According to PBE0, Sn_In (next to 3 P and 1 Sb) in ordered In0.75Ga0.25P0.5Sb0.5 (P3m1, no. 156) (8.33% Sn doping) (remark: doubtful) has a net spin moment of the cell of 0.000 μB and a largest spin moment on one atom of 0.000 μB.
According to AM05, Mo substituting for Bi in Bi2CuO4 (P4/ncc) (1 in 8) (remark: not the ground state) has a net spin moment of the cell of 1 μB and a largest spin moment on one atom of 0.294 μB.
At the r2SCAN+D3(BJ)-ATM level, N_O (site 1 of 4) in ordered Mg0.25Zn0.75O (Pmc2_1, no. 26) (6.25% N doping) shows a net spin moment of the cell of 1 μB and a largest spin moment on one atom of 0.636 μB.
At the HISS level, Fe substituting for Mn in Ge2MnSe4 (R-3m) (1 in 4) shows a net spin moment of the cell of 15.65 μB and a largest spin moment on one atom of 4.345 μB.
According to DFT-PBEsol, Sn_Sb in ordered In0.5Al0.5P0.5Sb0.5 (Cc, no. 9) (substituted fraction x = 1/8) (remark: doubtful) has a net spin moment of the cell of 0.329 μB and a largest spin moment on one atom of 0.045 μB.
According to TASK, Rh_Nb in fergusonite yttrium niobate (substituted fraction x = 1/4) has a net spin moment of the cell of 2 μB and a largest spin moment on one atom of 1.083 μB.
At the DFT (r2SCAN) level, Ni_Al (site 1 of 2) in ordered Ga0.75Al0.25P (P3m1, no. 156) (substituted fraction x = 1/6) (remark: doubtful: the moment doesn't fit the electron count, so bands are partly filled on this k-mesh) shows a net spin moment of the cell of 2.75 μB and a largest spin moment on one atom of 1.260 μB.
At the N12 level, Sb_Te in Ca4BiTe2Br (I4/mmm, no. 139) (substituted fraction x = 1/10) (remark: doubtful) shows a net spin moment of the cell of 0.167 μB and a largest spin moment on one atom of 0.016 μB.
According to PBEsol+SOC, Ca_Ta in trirutile zinc tantalate (substituted fraction x = 1/8) (remark: doubtful: the moment doesn't fit the electron count, so bands are partly filled on this k-mesh) has a net spin moment of the cell of 1.666 μB, a largest spin moment on one atom of 0.380 μB and a largest orbital moment on one atom, in size of 0.003 μB.
According to HISS, Vac_Zn[0] in BaCaZnTe3 (Cmcm, no. 63) (36-atom supercell) (remark: doubtful) has a net spin moment of the cell of 2 μB.
According to DFT (r2SCAN), a neutral O interstitial in PtNi6Sn (P-6m2) (24-atom cell) (remark: doubtful) has a net spin moment of the cell of 8.547 μB.
According to DFT-PBEsol, Rh_Si in orthorhombic beryllium silicon nitride (substituted fraction x = 1/8) has a net spin moment of the cell of 1 μB and a largest spin moment on one atom of 0.396 μB.
According to hybrid DFT (HSE06), Vac_P[0] (site 5 of 7) in In3Ga2Al2P7 (R3m, no. 160) (42-atom supercell) (remark: doubtful) has a net spin moment of the cell of 0.000 μB and a largest spin moment on one atom of 0.000 μB.
At the r2SCAN+rVV10 level, Cu_Be in BaBePH (P3m1, no. 156) (substituted fraction x = 1/9) (remark: doubtful: the moment doesn't fit the electron count, so bands are partly filled on this k-mesh) shows a net spin moment of the cell of 0.500 μB and a largest spin moment on one atom of 0.122 μB.
At the DFT (r2SCAN) level, O_i[0] in thallium cobalt trichloride (TlCoCl3) (P6_3/mmc, no. 194) (30-atom supercell) shows a net spin moment of the cell of 18 μB and a largest spin moment on one atom of 2.632 μB.
According to DFT-PBEsol, Cd_Al in barium aluminate (BaAl2O4) (P6_322, no. 182) (substituted fraction x = 1/12) has a net spin moment of the cell of 1 μB and a largest spin moment on one atom of 0.145 μB.
At the DFT-PBEsol level, Ti substituting for Ag (6-fold site) in Ag4TeO4S (P213) (1 in 16) shows a net spin moment of the cell of 1 μB and a largest spin moment on one atom of 0.494 μB.
According to BEEF-vdW, Ba_Pr[0] in Ba2PrSbO6 (R-3, no. 148) (40-atom supercell) has a net spin moment of the cell of 5.002 μB and a largest spin moment on one atom of 1.627 μB.
At the SOGGA level, As substituting for S (6-fold site) in RbKAu2S2 (Amm2) (1 in 8) (remark: doubtful: it relaxed to a cell whose proportions differ from the given one's by over 8%) shows a net spin moment of the cell of 0.999 μB and a largest spin moment on one atom of 0.260 μB.
According to DFT (LDA), W_Sn in stannite-type CZTS (substituted fraction x = 1/5) has a net spin moment of the cell of 1.926 μB and a largest spin moment on one atom of 1.222 μB.
According to rVV10, Vac_Mo[0] (site 2 of 2) in TiMo2Se2Te4 (P3m1, no. 156) (36-atom supercell) (remark: doubtful) has a net spin moment of the cell of 0.317 μB and a largest spin moment on one atom of 0.091 μB.
At the DFT-PBEsol level, Si_O in cadmium indate (CdIn2O4) (I4_1/amd, no. 141) (substituted fraction x = 1/16) (remark: doubtful: the moment doesn't fit the electron count, so bands are partly filled on this k-mesh) shows a net spin moment of the cell of 0.553 μB and a largest spin moment on one atom of 0.110 μB.
At the r2SCAN+D3(BJ)-ATM level, Vac_Zn[0] (site 6 of 7) in Zn7S5SeTe (R3m, no. 160) (42-atom supercell) (remark: doubtful) shows a net spin moment of the cell of 0.395 μB and a largest spin moment on one atom of 0.060 μB.
At the DD-RSH-CAM level, C_P in K2NaInP2 (C2/c, no. 15) (substituted fraction x = 1/8) shows a net spin moment of the cell of 1 μB and a largest spin moment on one atom of 0.374 μB.